When PY5 (R-3m, no. 166) is calculated with optPBE-vdW, the D(E) averaged from about 0.2 eV below to about 0.2 eV above E_F is 1.266 states/eV per atom.